Relaxed structures from a DFT study of an N dangling bond (backed by two Ga and one Al) near the interface of SiO2 on the polar faces of Al0.25Ga0.75N

They can include metastable forms and reference structures, such as a clean host or a free molecule. Learned potentials proposed many of the starting structures, and made any amorphous part.

A reaction's end (Al20Ga59H8N75O73Si33), relaxed in HSE06:
268
Lattice="11.4786 0 0 -0.4415 11.4701 0 0.8757 -0.6175 24.9292" pbc="T T T"
N 8.495 7.177 0.495
N 2.302 8.837 0.458
N 4.625 11.062 0.601
N 9.402 4.156 0.701
N 3.295 5.715 0.732
N 0.163 6.445 0.721
N 5.423 7.931 0.7
N 6.239 4.891 0.756
N 1.884 0.413 0.879
N 10.372 1.133 0.943
N 7.224 1.903 0.881
N 1.034 3.392 0.863
N 10.758 9.563 0.855
N 7.785 10.32 0.858
N 4.134 2.693 0.964
Ga 10.294 7.712 1.241
Ga 4.095 9.299 1.226
Ga 3.747 0.846 1.324
Ga 8.028 5.408 1.259
Ga 1.923 7.033 1.278
Ga 7.221 8.51 1.314
Al 1.055 10.064 1.289
Ga 6.794 0.083 1.361
Ga 9.012 2.392 1.418
Ga 2.788 3.971 1.436
Ga 11.155 4.698 1.351
Al 5.019 6.172 1.385
Al 9.488 10.854 1.445
Al 0.593 1.653 1.467
Ga 5.909 3.17 1.51
N 8.035 5.452 3.247
N 10.275 7.722 3.219
N 4.108 9.228 3.227
N 1.104 9.983 3.207
N 6.775 0.089 3.309
N 3.728 0.856 3.295
N 0.628 1.645 3.329
N 11.17 4.692 3.294
N 5.007 6.22 3.284
N 1.973 7.015 3.263
N 7.16 8.485 3.262
N 9.446 10.795 3.317
N 8.975 2.407 3.359
N 5.91 3.207 3.42
N 2.809 3.999 3.368
Ga 1.952 0.328 3.88
Ga 10.326 1.124 3.932
Ga 9.392 4.212 3.929
Al 6.321 4.978 3.925
Al 3.263 5.751 3.913
Ga 0.165 6.484 3.879
Ga 8.514 7.223 3.897
Al 5.424 7.99 3.868
Al 2.385 8.76 3.887
Ga 10.784 9.501 3.864
Ga 7.661 10.274 3.918
Ga 4.575 11.021 3.923
Ga 7.211 1.874 3.973
Ga 4.123 2.657 3.951
Ga 1.031 3.438 3.95
N 1.939 0.342 5.824
N 6.326 4.976 5.819
N 3.234 5.758 5.815
N 8.524 7.249 5.849
N 5.416 8.028 5.779
N 2.405 8.741 5.813
N 10.776 9.514 5.812
N 10.32 1.114 5.866
N 7.192 1.841 5.907
N 4.114 2.651 5.889
N 0.996 3.446 5.88
N 9.441 4.217 5.874
N 0.187 6.454 5.852
N 7.624 10.31 5.875
N 4.599 11.01 5.887
Al 1.929 6.984 6.421
Al 4.144 9.256 6.449
Ga 9.432 10.782 6.446
Al 6.766 0.088 6.483
Ga 3.7 0.842 6.478
Ga 0.617 1.624 6.47
Ga 8.983 2.399 6.455
Ga 5.897 3.189 6.487
Ga 2.781 3.961 6.455
Al 11.184 4.699 6.452
Ga 8.08 5.466 6.516
Ga 5.012 6.25 6.5
Ga 10.304 7.746 6.458
Ga 7.175 8.509 6.495
Ga 1.057 10.034 6.453
N 11.184 4.668 8.335
N 1.931 6.963 8.325
N 6.761 0.108 8.378
N 3.673 0.886 8.432
N 0.65 1.579 8.412
N 8.978 2.386 8.373
N 5.866 3.23 8.441
N 2.811 3.921 8.389
N 10.277 7.772 8.404
N 4.18 9.232 8.362
N 1.067 10.095 8.418
N 9.439 10.768 8.382
N 8.036 5.445 8.467
N 5.062 6.248 8.493
N 7.135 8.483 8.459
Al 4.117 2.678 8.936
Ga 0.118 6.464 8.933
Ga 2.383 8.763 8.909
Al 1.956 0.37 9.04
Ga 10.31 1.102 8.966
Ga 7.208 1.911 9.017
Ga 1.033 3.392 9.03
Ga 9.416 4.166 9.013
Ga 3.279 5.685 9.026
Ga 7.659 10.283 8.996
Ga 4.562 11.042 9.02
Al 6.321 4.953 9.133
Ga 8.514 7.241 9.1
Al 5.424 8.009 9.147
Ga 10.777 9.538 9.07
N 4.086 2.726 10.772
N 2.359 8.69 10.845
N 10.299 1.117 10.868
N 9.433 4.106 10.922
N 0.155 6.488 10.856
N 7.694 10.293 10.913
N 1.99 0.387 10.991
N 7.254 1.915 10.966
N 0.991 3.31 10.975
N 3.204 5.724 11.009
N 8.535 7.243 11.04
N 4.531 11.023 11.008
N 6.314 4.932 11.094
N 5.343 8.08 11.138
N 10.826 9.58 11.068
Al 1.876 6.954 11.162
Ga 6.794 0.113 11.512
Ga 3.8 0.998 11.482
Al 0.547 1.54 11.546
Al 9.022 2.369 11.541
Ga 11.197 4.673 11.514
Ga 9.433 10.833 11.532
Ga 5.82 3.082 11.571
Ga 2.747 3.893 11.642
Ga 1.174 10.05 11.555
Ga 8.161 5.407 11.656
Ga 10.332 7.738 11.73
Ga 7.219 8.543 11.677
Al 3.942 9.334 11.651
Ga 4.972 6.218 11.793
O 5.075 1.996 13.028
O 2.695 9.722 13.106
O 11.712 0.946 13.159
O 9.316 2.135 13.232
H 2.801 3.783 13.165
O 11.38 5.147 13.249
H 10.542 7.851 13.249
O 6.935 -0.069 13.28
O 8.694 5.255 13.371
O 7.526 8.922 13.443
O 4.974 6.056 13.621
O 9.081 11.044 13.714
Si 10.298 1.082 13.938
Si 7.498 10.413 14.027
Si 10.081 5.237 14.181
Si 5.203 2.274 14.639
O 3.271 7.693 14.655
Si 3.007 9.274 14.686
O 6.373 3.417 14.779
O 4.389 10.045 14.929
Si 4.138 6.353 14.964
O 3.729 2.708 15.145
O 10.165 4 15.212
O 3.001 5.219 15.233
O 10.089 6.547 15.17
O 10.632 1.457 15.471
O 6.924 10.481 15.549
O 5.611 1.016 15.552
O 1.157 3.229 15.682
Si 2.689 3.743 15.818
O 1.878 9.548 15.812
O 7.751 5.581 15.894
Si 5.38 10.92 15.854
Si 11.069 2.947 15.997
Si 7.121 4.069 16.069
O 5.047 6.564 16.331
Si 8.945 6.658 16.287
O 8.639 8.254 16.526
O 8.139 3.003 16.729
O 10.919 9.645 16.651
O 5.934 4.262 17.157
Si 0.969 9.388 17.16
O 2.972 3.788 17.385
Si 9.473 9.381 17.354
O 4.912 10.577 17.353
O 10.621 3.046 17.562
O 8.61 10.73 17.634
Si 5.59 5.758 17.665
O 9.464 6.167 17.739
O 1.081 7.934 17.913
Si 9.067 2.958 18.066
O 1.437 10.532 18.229
O 6.918 6.275 18.491
Si 3.131 4.606 18.745
O 4.388 5.631 18.725
Si 5.385 -0.462 18.909
O 8.876 1.58 18.863
Si 8.427 5.769 18.919
O 9.878 8.905 18.852
Si 8.479 0.03 18.962
O 1.829 5.538 18.972
O 4.504 0.888 19.115
O 8.575 4.156 19.054
O 6.91 -0.085 19.189
Si 1.384 7.061 19.274
Si 1.694 -0.383 19.754
O 3.397 3.423 19.8
O 4.453 9.724 19.79
O 2.117 1.162 19.959
O 2.613 7.802 20.013
Si 3.595 1.847 20.072
H 11.532 3.333 20.096
Si 9.962 9.836 20.184
O 11.202 10.858 20.178
O 8.909 6.484 20.279
O 11.579 6.891 20.269
O 8.675 10.788 20.269
Si 3.274 9.097 20.715
H 11.445 3.443 20.827
O 2.148 10.251 20.802
Si 10.185 7.12 21.05
O 10.043 8.712 21.32
O 4.347 1.889 21.497
O 5.793 -0.25 22.107
O 3.641 8.653 22.24
Si 5.247 1.165 22.6
O 10.092 6.461 22.56
O 5.36 4.206 23.238
O 6.148 8.639 23.182
O 11.478 4.292 23.309
O 1.565 7.315 23.264
O 6.436 1.948 23.378
O 10.215 1.925 23.397
O 8.784 4.105 23.404
O 2.764 4.706 23.358
O 7.401 6.26 23.409
O 1.552 0.874 23.524
Ga 6.026 10.378 23.541
O 8.211 -0.563 23.593
O 4.681 6.617 23.561
O 8.736 8.332 23.581
Si 2.711 8.379 23.56
O 10.341 10.348 23.645
O 4.13 0.665 23.742
Ga 7.021 3.721 23.735
Ga 1.203 5.575 23.697
Si 8.958 6.746 23.683
O 2.027 9.865 23.686
Si 10.212 3.466 23.816
Ga 11.285 0.592 23.892
Si 4.212 5.082 23.86
Si 6.154 7.238 23.855
Si 8.87 9.855 24.019
Si 2.726 -0.054 24.051
H 8.064 1.255 24.787
H 1.938 2.755 24.769
H 11.578 9.045 24.765
H 5.104 2.11 24.88

A reaction's end (Al20Ga59H8N75O73Si33), relaxed in HSE06:
268
Lattice="11.4786 0 0 -0.4415 11.4701 0 0.8757 -0.6175 24.9292" pbc="T T T"
N 8.495 7.178 0.495
N 2.302 8.837 0.458
N 4.624 11.063 0.601
N 9.402 4.157 0.701
N 3.295 5.715 0.732
N 0.163 6.445 0.721
N 5.423 7.932 0.7
N 6.239 4.892 0.756
N 1.884 0.414 0.879
N 10.372 1.134 0.942
N 7.224 1.904 0.881
N 1.034 3.393 0.863
N 10.757 9.564 0.855
N 7.785 10.32 0.858
N 4.134 2.693 0.964
Ga 10.294 7.713 1.241
Ga 4.094 9.299 1.226
Ga 3.746 0.847 1.324
Ga 8.027 5.409 1.259
Ga 1.923 7.033 1.278
Ga 7.221 8.511 1.314
Al 1.055 10.064 1.289
Ga 6.794 0.084 1.361
Ga 9.012 2.392 1.418
Ga 2.788 3.972 1.436
Ga 11.155 4.698 1.351
Al 5.019 6.172 1.385
Al 9.488 10.854 1.445
Al 0.593 1.653 1.467
Ga 5.909 3.17 1.51
N 8.035 5.452 3.247
N 10.274 7.722 3.219
N 4.107 9.229 3.226
N 1.104 9.984 3.206
N 6.775 0.09 3.309
N 3.728 0.856 3.295
N 0.628 1.645 3.329
N 11.17 4.693 3.294
N 5.007 6.22 3.284
N 1.973 7.015 3.263
N 7.16 8.485 3.262
N 9.445 10.796 3.317
N 8.975 2.407 3.359
N 5.91 3.207 3.42
N 2.809 4 3.368
Ga 1.951 0.329 3.88
Ga 10.325 1.125 3.932
Ga 9.391 4.213 3.929
Al 6.321 4.978 3.924
Al 3.263 5.752 3.913
Ga 0.165 6.484 3.879
Ga 8.514 7.224 3.897
Al 5.424 7.99 3.868
Al 2.385 8.761 3.887
Ga 10.784 9.502 3.864
Ga 7.661 10.275 3.918
Ga 4.575 11.021 3.923
Ga 7.21 1.874 3.973
Ga 4.123 2.657 3.951
Ga 1.031 3.439 3.95
N 1.939 0.342 5.824
N 6.326 4.976 5.819
N 3.234 5.759 5.815
N 8.523 7.249 5.849
N 5.416 8.029 5.779
N 2.405 8.742 5.813
N 10.776 9.515 5.812
N 10.32 1.114 5.866
N 7.191 1.841 5.907
N 4.114 2.652 5.889
N 0.995 3.446 5.879
N 9.441 4.218 5.874
N 0.186 6.455 5.852
N 7.624 10.311 5.874
N 4.598 11.01 5.887
Al 1.928 6.985 6.421
Al 4.144 9.256 6.449
Ga 9.432 10.783 6.446
Al 6.766 0.089 6.483
Ga 3.699 0.843 6.478
Ga 0.617 1.624 6.47
Ga 8.982 2.4 6.455
Ga 5.897 3.19 6.487
Ga 2.781 3.962 6.455
Al 11.184 4.699 6.452
Ga 8.08 5.467 6.516
Ga 5.012 6.251 6.5
Ga 10.304 7.746 6.458
Ga 7.175 8.51 6.495
Ga 1.056 10.034 6.453
N 11.183 4.669 8.335
N 1.93 6.964 8.324
N 6.761 0.109 8.378
N 3.673 0.886 8.432
N 0.65 1.579 8.412
N 8.978 2.386 8.373
N 5.866 3.23 8.441
N 2.81 3.922 8.389
N 10.277 7.773 8.404
N 4.179 9.233 8.362
N 1.067 10.096 8.417
N 9.439 10.768 8.382
N 8.035 5.446 8.467
N 5.062 6.249 8.493
N 7.134 8.483 8.459
Al 4.117 2.679 8.935
Ga 0.117 6.465 8.933
Ga 2.383 8.764 8.909
Al 1.955 0.371 9.04
Ga 10.309 1.103 8.966
Ga 7.208 1.912 9.017
Ga 1.032 3.392 9.03
Ga 9.416 4.167 9.012
Ga 3.278 5.686 9.025
Ga 7.659 10.284 8.996
Ga 4.562 11.042 9.02
Al 6.32 4.954 9.132
Ga 8.514 7.242 9.1
Al 5.423 8.01 9.147
Ga 10.777 9.539 9.07
N 4.085 2.727 10.772
N 2.359 8.691 10.845
N 10.299 1.118 10.868
N 9.432 4.107 10.922
N 0.155 6.489 10.856
N 7.694 10.293 10.913
N 1.99 0.388 10.991
N 7.253 1.916 10.966
N 0.99 3.311 10.975
N 3.203 5.725 11.008
N 8.534 7.244 11.04
N 4.53 11.024 11.008
N 6.313 4.933 11.094
N 5.343 8.081 11.137
N 10.826 9.581 11.068
Al 1.875 6.955 11.162
Ga 6.793 0.114 11.511
Ga 3.799 0.999 11.482
Al 0.546 1.54 11.546
Al 9.022 2.37 11.541
Ga 11.196 4.674 11.514
Ga 9.432 10.834 11.532
Ga 5.819 3.082 11.571
Ga 2.747 3.893 11.641
Ga 1.174 10.051 11.555
Ga 8.16 5.408 11.656
Ga 10.331 7.739 11.73
Ga 7.218 8.544 11.677
Al 3.941 9.335 11.651
Ga 4.971 6.219 11.793
O 5.074 1.997 13.028
O 2.693 9.724 13.105
O 11.711 0.947 13.16
O 9.315 2.136 13.231
H 2.8 3.784 13.165
O 11.378 5.148 13.249
H 10.541 7.852 13.249
O 6.934 -0.069 13.28
O 8.692 5.256 13.371
O 7.525 8.922 13.443
O 4.972 6.057 13.62
O 9.08 11.045 13.714
Si 10.297 1.083 13.938
Si 7.497 10.414 14.027
Si 10.079 5.238 14.181
Si 5.201 2.275 14.639
O 3.269 7.694 14.654
Si 3.005 9.275 14.686
O 6.372 3.418 14.779
O 4.387 10.046 14.929
Si 4.137 6.354 14.964
O 3.727 2.709 15.145
O 10.164 4.002 15.212
O 2.999 5.22 15.233
O 10.087 6.548 15.169
O 10.63 1.458 15.471
O 6.923 10.482 15.549
O 5.61 1.017 15.552
O 1.155 3.23 15.682
Si 2.687 3.744 15.817
O 1.877 9.549 15.812
O 7.749 5.583 15.893
Si 5.379 10.921 15.854
Si 11.068 2.948 15.998
Si 7.119 4.07 16.069
O 5.044 6.565 16.331
Si 8.944 6.66 16.286
O 8.638 8.256 16.525
O 8.137 3.005 16.729
O 10.918 9.647 16.652
O 5.931 4.263 17.157
Si 0.967 9.389 17.16
O 2.97 3.789 17.385
Si 9.471 9.383 17.354
O 4.911 10.578 17.353
O 10.619 3.047 17.562
O 8.608 10.731 17.634
Si 5.588 5.76 17.664
O 9.462 6.168 17.739
O 1.08 7.934 17.913
Si 9.065 2.959 18.066
O 1.436 10.533 18.23
O 6.916 6.277 18.49
Si 3.129 4.607 18.745
O 4.386 5.633 18.725
Si 5.384 -0.461 18.908
O 8.874 1.582 18.863
Si 8.425 5.77 18.919
O 9.876 8.906 18.852
Si 8.477 0.032 18.962
O 1.827 5.539 18.973
O 4.502 0.889 19.114
O 8.572 4.158 19.054
O 6.908 -0.084 19.189
Si 1.382 7.063 19.274
Si 1.693 -0.382 19.755
O 3.396 3.424 19.8
O 4.452 9.725 19.79
O 2.116 1.163 19.959
O 2.61 7.804 20.013
Si 3.594 1.848 20.072
H 11.53 3.33 20.096
Si 9.96 9.837 20.184
O 11.201 10.859 20.178
O 8.907 6.486 20.279
O 11.576 6.892 20.268
O 8.674 10.79 20.269
Si 3.273 9.098 20.715
H 11.45 3.436 20.828
O 2.147 10.252 20.803
Si 10.183 7.121 21.05
O 10.04 8.713 21.32
O 4.346 1.89 21.497
O 5.794 -0.25 22.107
O 3.641 8.654 22.24
Si 5.247 1.165 22.6
O 10.091 6.462 22.559
O 5.36 4.207 23.237
O 6.147 8.64 23.182
O 11.478 4.293 23.309
O 1.565 7.315 23.264
O 6.435 1.949 23.378
O 10.215 1.926 23.396
O 8.784 4.106 23.404
O 2.763 4.706 23.358
O 7.4 6.26 23.409
O 1.552 0.874 23.523
Ga 6.025 10.378 23.54
O 8.21 -0.563 23.593
O 4.68 6.618 23.561
O 8.735 8.332 23.582
Si 2.711 8.379 23.559
O 10.341 10.349 23.645
O 4.13 0.665 23.742
Ga 7.02 3.722 23.734
Ga 1.203 5.575 23.697
Si 8.957 6.747 23.683
O 2.027 9.865 23.686
Si 10.212 3.467 23.816
Ga 11.284 0.593 23.892
Si 4.212 5.082 23.86
Si 6.153 7.238 23.855
Si 8.87 9.855 24.019
Si 2.726 -0.054 24.05
H 8.064 1.256 24.787
H 1.938 2.756 24.769
H 11.578 9.045 24.765
H 5.104 2.11 24.88
